[rev-vdW-DF2] reaction Co(CH2CHCH2)(CO)3(g) + 4 SiH2I2(g) → CoSi2(s) + 2 SiI4(g) + CH3CHCH2(g) + 3 CO(g) + 7/2 H2(g) (remark: this method missed its lab check, putting depositions too far uphill): electronic energy of reaction = 0.25 eV, reaction free energy at 200 °C with each gas at 1 bar = -2.34 eV, reaction free energy at 300 °C with each gas at 1 bar = -2.83 eV, reaction free energy at 400 °C with each gas at 1 bar = -3.33 eV